DFT results

ordered Sn1.5Si2.5Ge3C [P1]
functional: LAK
calculated energy separation between the highest filled and lowest empty states: 0.000 eV

Ta3TiC3Si [Cm], neutral Ta vacancy (site 3 of 3), 24-atom cell, from the pure elements
functional: HSE06
remark: doubtful: it includes the strain energy of another functional's geometry
formation energy: 4.45 eV

SrMgCu2P2 [C2/m]
functional: r2SCAN
density: 4.710 g/cm3
mean nearest-neighbour (NN) spacing: 2.532 Å
average distance from Mg to its 12 nearest neighbors: 2.819 Å

Ba4Ta2O9 [P63/m], Cd substituting for Ta, 1 in 4
functional: HSE06
remark: doubtful: it includes the strain energy of another functional's geometry
substitution energy: 13.72 eV

TaSn2S4Se2 [P-3m1], Al substituting for Sn, 1 in 8
functional: rVV10
substitution energy: -1.15 eV

Rb3Te2Se [P3]
functional: SevenNet-0+D3(BJ) (machine-learned potential)
remark: doubtful: it relaxed to a cell whose proportions differ from the given one's by over 8%
cell volume per atom: 41.6 Å3/atom

Nb14MoIn [P4/mmm], neutral interstitial hydrogen atom, vs. pure elements, 32 atoms/cell
functional: SOGGA11
remark: doubtful: it includes the strain energy of another functional's geometry
formation energy: -0.36 eV

Cr5Mn, (100)-oriented slab, thickness ≈ 13 Å, indexed as {100} in the underlying cubic cell, Mo substituted for the outermost Cr
functional: PBEsol+DMFT
maximum long-time d-shell magnetic moment in the paramagnetic phase: 0.396 μ_B
maximum instantaneous local moment of a d shell: 2.010 μ_B
m*/m_band: 1.264

ScPd7Ga2 [I4/mmm]
functional: PBEsol
cell volume per atom: 15.7 Å3/atom

KGeF3, (100)-oriented slab, roughly 14 angstroms thick, using the ordered phase's crystallographic axes, outermost potassium atoms replaced by rubidium
functional: HSE06
calculated energy band gap: 4.48 eV

GdPdIn [P31m], neutral missing indium atom, vs. pure elements, 27 atoms/cell
functional: SevenNet-l3i5 (machine-learned potential)
formation energy: 1.61 eV

Al2SiS [I-42d]
functional: r2SCAN
elastic stiffness constant C33: 112.1 GPa
elastic stiffness constant C44: 49.49 GPa
polycrystalline Poisson's ratio ν (Hill average): 0.271
v_L (polycrystal): 7.503 km/s
polycrystalline transverse sound velocity: 4.203 km/s
θ_D^el: 500.3 K